{"compound": "Mg19GeSe6S14", "space_group": "I4/m, no. 87", "method": "evGW0", "computed band gap [eV]": 3.47}